We ran r2SCAN+rVV10 on ScBiSeTe₂ in R-3m (remark: doubtful: two programs disagree under rVV10) and found that its unit cell dimension c is 61.31 angstrom.
We ran DFT (r2SCAN) on In4GaAs3Sb2 in R3m (+1.5% biaxial strain in the (11-20) plane) and found that its unit cell dimension c is 54.76 angstrom, its theoretical density is 5.412 g/cc, its mean distance to the closest neighbouring atom is 2.671 angstrom, its shortest center-to-vertex distance in the In coordination polyhedron is 2.655 angstrom, its maximum first-shell bond length around indium is 2.860 angstrom and its (11-20) out-of-plane strain is -1.085 %.
We ran DFT (r2SCAN) on AgNaAsCl₆ in C2 (remark: doubtful: two programs disagree under PBEsol) and found that its unit cell dimension c is 6.038 angstrom and its average Na-site bond length (6 nearest neighbors) is 2.868 angstrom.
We ran r2SCAN+rVV10 on SnZnS2 in R3m (+0.75% biaxial strain in the (0001) plane) (remark: doubtful: two programs disagree under rev-vdW-DF2) and found that its unit cell dimension c is 23.13 angstrom.